DFT results

ωB97X-D3(BJ) predicts that gaseous Zr(NCO)(OMe)3⁺ (doublet, cation of: (isocyanato)trimethoxozirconium) has an E_ZPE of 3.693 eV.
ωB97X-D3(BJ) predicts that gaseous LaCp3⁺ (doublet, cation of: tris(cyclopentadienyl)lanthanum) has an E_ZPE of 6.848 eV.
ωB97X-D3(BJ) predicts that gaseous BH2(SMe) (name: (methanethiolato)borane) has an E_ZPE of 1.643 eV, a minimum harmonic frequency ω_min of 56 cm⁻¹ and a highest harmonic frequency of 3190 cm⁻¹.
ωB97X-D3(BJ) predicts that gaseous P(OEt)⁺ (doublet, cation of: ethoxophosphorus) has an E_ZPE of 1.931 eV.
ωB97X-D3(BJ) gives gaseous WO2H (name: hydridodioxotungsten) an E_ZPE of 0.346 eV.
ωB97X-D3(BJ) predicts that gaseous B(NH2)3 (name: triaminoborane) has an E_ZPE of 2.250 eV.
ωB97X-D3(BJ) predicts that gaseous SiO2⁺ (doublet, cation of: silicon dioxide) has an E_ZPE of 0.160 eV.
ωB97X-D3(BJ) predicts that gaseous IrF2(OH)⁻ (doublet, anion of: difluoro(hydroxo)iridium) has an E_ZPE of 0.466 eV, a minimum harmonic frequency ω_min of 122 cm⁻¹ and a highest harmonic frequency of 3779 cm⁻¹.
ωB97X-D3(BJ) predicts that gaseous GeMe3(OSiH3)⁺ (doublet, cation of: trimethyl(siloxy)germane) has an E_ZPE of 3.753 eV.
ωB97X-D3(BJ) gives gaseous ScCl3(C2H4)⁺ (doublet, rearranged, cation of: trichloro(ethylene)scandium) an E_ZPE of 1.543 eV.
ωB97X-D3(BJ) gives gaseous Ge(NMe2)4 (name: tetrakis(dimethylamino)germane) an E_ZPE of 9.029 eV.
ωB97X-D3(BJ) predicts that gaseous HfF(NMe2)⁺ (doublet, cation of: (dimethylamido)fluorohafnium) has an E_ZPE of 2.304 eV.
ωB97X-D3(BJ) predicts that gaseous TaF4(NCO)⁻ (doublet, anion of: tetrafluoro(isocyanato)tantalum) has an E_ZPE of 0.555 eV and a highest harmonic frequency of 2343 cm⁻¹.
ωB97X-D3(BJ) predicts that gaseous SnF4(NMe3)⁺ (doublet, in loosely held pieces, cation of: tetrafluoro(trimethylamine)tin) has an E_ZPE of 3.495 eV.
ωB97X-D3(BJ) gives gaseous Ta(NtBu)(NEtMe) (name: (tert-butylimido)(ethylmethylamido)tantalum) an E_ZPE of 6.476 eV.
ωB97X-D3(BJ) gives gaseous Hf(SH) (name: (sulfanyl)hafnium) (remark: the neutral has a lower form) an E_ZPE of 0.212 eV.